DFT results

We ran DFT (r2SCAN) on diffusion of the pair of substitutional S and a vacancy on Ru sites along the Σ3 (111)[1-10] symmetric tilt grain boundary in CsCl-type RuAl (remark: not checked against measurements; the defect's lowest form includes an antisite, and might come apart) and found that its segregation energy of the defect from the RuAl lattice interior (negative = trapped at the boundary) is -1.45 eV.